Calculated properties

a-InGaO (In:Ga = 2:1), In atom (bonded to 5 O at 2.00 to 2.18 Å) (the lower in coupling of 2 such), sample 8, generated by quenching, no defect introduced
functional: r²SCAN with semicore states
remark: such values missed their lab check, which had only other elements; a learned potential made the glass
¹¹⁵In quadrupolar coupling constant C_Q: 148 MHz

a-InGaO (In:Ga = 3:1), In atom (bonded to 6 O; 3.96 Å from the defect) at interstitial H (charge -1; as H on metal; nearest metals In at 1.8 Å, In at 1.9 Å, In at 3.0 Å, In at 3.1 Å and In at 3.1 Å)
functional: HSE06 on r²SCAN geometries
remark: such values missed their lab check, which had only other elements; a learned potential made the glass; usually not the lowest form at this charge
¹¹⁵In quadrupolar coupling constant C_Q: 151 MHz

a-InZnO (In:Zn = 2:1), In atom (bonded to 6 O; 3.85 Å from the defect) at interstitial H (charge -1; as a hydroxyl; nearest metals In at 2.4 Å, In at 2.6 Å, Zn at 2.7 Å, Zn at 2.7 Å and In at 2.8 Å)
functional: HSE06 on r²SCAN geometries
remark: such values missed their lab check, which had only other elements; a learned potential made the glass; it may ionize in a larger cell; metals trap two of the electrons, and in HSE06 such forms are almost never as stable as charge +1
¹¹⁵In quadrupolar coupling constant C_Q: -188 MHz

a-InGaO (In:Ga = 1:1), In atom (bonded to 5 O; to 6 O without the defect; 3.05 Å from the defect) at an O vacancy with one H 3.2 Å away (charge -1; as H on metal; the missing O was bonded to 3 In and 1 Ga; the metals nearest to the vacant site are Ga at 1.7 Å, In at 1.8 Å, In at 2.5 Å, Ga at 3.6 Å and Ga at 3.7 Å)
functional: r2SCAN
remark: such values missed their lab check, which had only other elements; a learned potential made the glass; metals trap two of the electrons, and in HSE06 such forms are almost never as stable as charge +1
¹¹⁵In quadrupolar coupling constant C_Q: -175 MHz
electric field gradient asymmetry parameter: 0.19

amorphous In-Ga-Zn oxide (In:Ga:Zn = 3:2:1), In atom (bonded to 5 O; 3.59 Å from the defect) at an O vacancy (charge 0; the missing O was bonded to 1 In and 2 Ga; nearest metals Ga at 1.5 Å, Ga at 1.7 Å, In at 2.7 Å, Ga at 3.3 Å and Zn at 3.6 Å)
functional: LAK on r²SCAN geometries
remark: such values missed their lab check, which had only other elements; a learned potential made the glass
¹¹⁵In quadrupolar coupling constant C_Q: -209 MHz

a-InGaZnO (In:Ga:Zn = 2:1:2), In atom (bonded to 4 O; to 5 O without the defect; 3.42 Å from the defect) at interstitial H (charge +1; as a hydroxyl; nearest metals Zn at 2.5 Å, Zn at 2.6 Å, In at 2.8 Å, In at 2.8 Å and In at 3.2 Å)
functional: HSE06 on r²SCAN geometries
remark: such values missed their lab check, which had only other elements; a learned potential made the glass; includes a lasting rearrangement of the glass
¹¹⁵In quadrupolar coupling constant C_Q: 230 MHz

amorphous In-Ga-Zn oxide (In:Ga:Zn = 10:1:1), In atom (bonded to 4 O; to 5 O without the defect; 2.34 Å from the defect) at an O vacancy (charge +2; the missing O was bonded to 3 In and 1 Ga; nearest metals Ga at 2.2 Å, In at 2.3 Å, In at 2.8 Å and Ga at 3.9 Å)
functional: r2SCAN
remark: such values missed their lab check, which had only other elements; a learned potential made the glass; includes a lasting rearrangement of the glass
¹¹⁵In quadrupolar coupling constant C_Q: -175 MHz
electric field gradient asymmetry parameter: 0.44

a-InZnO (In:Zn = 5:1), In atom (bonded to 6 O at 2.11 to 2.54 Å), sample 5, generated by quenching, no defect introduced
functional: r²SCAN with semicore states
remark: such values missed their lab check, which had only other elements; a learned potential made the glass
¹¹⁵In quadrupolar coupling constant C_Q: -269 MHz

a-InGaZnO (In:Ga:Zn = 3:1:1), In atom (bonded to 6 O at 2.05 to 2.45 Å), sample 5, generated by quenching, no defect introduced
functional: r²SCAN with semicore states
remark: such values missed their lab check, which had only other elements; a learned potential made the glass
¹¹⁵In quadrupolar coupling constant C_Q: -420 MHz

a-InGaZnO (In:Ga:Zn = 2:1:1), In atom (bonded to 6 O at 2.10 to 2.48 Å), sample 8, generated by quenching, no defect introduced
functional: LAK on r²SCAN geometries
remark: such values missed their lab check, which had only other elements; a learned potential made the glass
¹¹⁵In quadrupolar coupling constant C_Q: 108 MHz

a-InGaZnO (In:Ga:Zn = 2:3:1), In atom (bonded to 5 O; to 6 O without the defect; 3.97 Å from the defect) at an O vacancy holding two H (charge 0; as two H on metals; the missing O was bonded to 1 In, 2 Ga and 1 Zn; nearest metals Ga at 2.0 Å, Ga at 2.2 Å, In at 2.3 Å, Zn at 2.8 Å and Ga at 3.4 Å)
functional: HSE06 on r²SCAN geometries
remark: such values missed their lab check, which had only other elements; a learned potential made the glass; the sign means little, as η is near 1
¹¹⁵In quadrupolar coupling constant C_Q: 308 MHz

a-InGaZnO (In:Ga:Zn = 5:1:6), In atom (bonded to 6 O; 3.78 Å from the defect) at an O vacancy holding one H (charge -1; as H on metal; the missing O was bonded to 1 In, 1 Ga and 2 Zn; nearest metals Ga at 1.5 Å, Zn at 1.9 Å, In at 2.0 Å, Zn at 2.7 Å and Zn at 2.8 Å)
functional: HSE06 on r²SCAN geometries
remark: such values missed their lab check, which had only other elements; a learned potential made the glass; it may ionize in a larger cell; metals trap two of the electrons, and in HSE06 such forms are almost never as stable as charge +1
¹¹⁵In quadrupolar coupling constant C_Q: 192 MHz